First-principles data

α-cristobalite SiO2(101) terminated by 4.9 non-geminal single silanol groups per nm², reaction O-SiMe3* + NH3 → O-H* + SiMe3(NH2) (inhibitor's displacement; following O-H* + SiMe3(NMe2) → O-SiMe3* + HNMe2; the grafted Si is bonded to one O of the surface), 1.63 nm² cell by transition-state theory on rev-vdW-DF2//r2SCAN+rVV10 (remark: not checked against measurements; a higher saddle may lie on the way) → log10 of the rate of crossing the barrier in s⁻¹ (from the gas at 1 Torr, per free site, 100 °C) -13.4, log10 of the rate of crossing the barrier in s⁻¹ (from the gas at 1 Torr, per free site, 200 °C) -10.3, log10 of the rate of crossing the barrier in s⁻¹ (from the gas at 1 Torr, per free site, 300 °C) -8.2, log10 of the rate of crossing the barrier in s⁻¹ (from the gas at 1 Torr, per free site, 400 °C) -6.8, log10 of the rate constant of crossing the barrier in s⁻¹ (from the adsorbed state, 100 °C) -11.2, log10 of the rate constant of crossing the barrier in s⁻¹ (from the adsorbed state, 200 °C) -6.4